First-principles data

| formula | space group | method | density [g/cm³] | energy above competing phases [meV/atom] |
|---|---|---|---|---|
| Hf2MoO6 | P-1 | r2SCAN+U | 9.06 | 76 |